DFT results

PBEsol run on amorphous SiO2 with 4.1 OH/nm², band of the Hf-O stretch of OH bonded to Hf (the higher in wavenumber of 2 such; one mode per cell) at the reacting site after the step O-H* + O-Hf(OH)3* → (O)2Hf(OH)2* + H2O (earlier: HfCl4 binds at O-H and loses Cl as HCl, then H2O replaces the grafted group's Cl with OH, releasing HCl (three times)), 1.5 nm² cell (remark: such values missed their lab check in r2SCAN+rVV10; one small patch, and a learned potential made the glass; the product may have lower forms) finished: harmonic wavenumber = 716 cm-1